{"formula": "methyl-functionalized amorphous SiO2 (model of SiOCH) with 2.8 Si-CH3/nm² and 1.4 OH/nm²", "case": "reaction OH* + PhPO3H2 → C6H6O3P* + H2O (PhPO3H2 = phenylphosphonic acid), 1.45 nm² cell", "xc": "r2SCAN+rVV10", "remark": "not checked against measurements; one patch of a glass that a learned potential made; the slab may have a lower form", "reaction energy (from the separated reactants to the adsorbed products) [eV]": -0.83, "reaction energy (from the separated reactants to the separated products) [eV]": -0.34, "reaction energy (from the separated reactants to the separated products, with the surface annealed) [eV]": -0.53, "desorption energy of the gaseous product [eV]": 0.49}
{"formula": "bare W(110)", "case": "reaction HfCpCl3 → C5H4Cl3Hf* + H* (by C-H scission; HfCpCl3 = trichloro(cyclopentadienyl)hafnium) at a full inhibitor layer of aniline (bound by aniline → C6H6N* + ½ H2; 2.7 per nm²), 1.48 nm² cell", "xc": "rev-vdW-DF2//r2SCAN+rVV10", "remark": "not checked against measurements", "transition-state energy (relative to the separated reactants) [eV]": 0.78, "activation barrier (from the adsorbed state) [eV]": 1.44, "shift of the transition-state energy by the inhibitor (inhibited less uninhibited surface, each at its best site) [eV]": 3.23, "reaction energy (from the separated reactants to the adsorbed products) [eV]": 0.06}
{"formula": "amorphous HfO2 with 6.7 OH/nm²", "case": "reaction InCp → In* + C5H5* (InCp = (cyclopentadienyl)indium), 1.19 nm² cell, gas at 10 Pa", "xc": "transition-state theory on optB88-vdW//r2SCAN+rVV10", "remark": "r2SCAN+rVV10 missed its lab check on sticking probabilities; one patch of a glass that a learned potential made; the product can fall back, so it assumes a further step that takes 1 s; with estimated vibrations", "log10 of the net rate per site in s⁻¹, ignoring competing reactions (150 °C)": -7.8, "log10 of the net rate per site in s⁻¹, ignoring competing reactions (250 °C)": -8.9, "log10 of the net rate per site in s⁻¹, ignoring competing reactions (350 °C)": -9.5, "log10 of the net rate per site in s⁻¹, ignoring competing reactions (450 °C)": -10.0}
{"formula": "bare TiN(100)", "case": "reaction Ru(EtCp)2 → C14H17Ru* + H* (by C-H scission, on the surface's metal atoms; Ru(EtCp)2 = bis(ethylcyclopentadienyl)ruthenium) at a full inhibitor layer of CF3C2H4SH (bound by CF3C2H4SH → C3H4SF3* + ½ H2; 5.6 per nm²), 1.78 nm² cell, gas at 10 Pa", "xc": "transition-state theory on r2SCAN+rVV10", "remark": "not checked against measurements; from a constrained structure, not a true saddle; with estimated vibrations", "Arrhenius activation energy of the reaction from the adsorbed state (250 °C) [eV]": 6.36, "log10 of the prefactor of the reaction from the adsorbed state in s⁻¹ (250 °C)": 13.5, "log10 of the rate constant of the reaction from the adsorbed state in s⁻¹ (250 °C)": -47.7, "log10 of the reaction probability per collision (250 °C)": -60.4}
{"formula": "clean Ru(0001) surface", "case": "reaction Co(CO)3(NO) → Co(CO)3* + NO* at a full inhibitor layer of (dimethylamino)trimethylsilane (bound by SiMe3(NMe2) → SiC5H14N* + ½ H2; 1.9 per nm²), 1.57 nm² cell, gas at 10 Pa", "xc": "transition-state theory on rev-vdW-DF2//r2SCAN+rVV10", "remark": "not checked against measurements; from a constrained structure, not a true saddle; the inhibitors move aside, over an unknown barrier; the rate leaves out the wait in a deeper state, so may be far too fast; the top may be a constrained point on the way into the layer; with estimated vibrations", "log10 of the rate constant of the reaction from the adsorbed state in s⁻¹ (250 °C)": 3.0}
{"formula": "clean Cu(111) surface", "case": "reaction Ru(tmm)(CO)3 → Ru(CO)3* + tmm* (Ru(tmm)(CO)3 = tricarbonyl(trimethylenemethane)ruthenium), 0.88 nm² cell", "xc": "r2SCAN+rVV10", "remark": "this method missed its lab check on barriers; a lower, reacted state exists; crowded by its periodic images; the saddle covers only part of the step; the saddle may be that of another motion", "activation barrier (from the adsorbed state) [eV]": 0.21}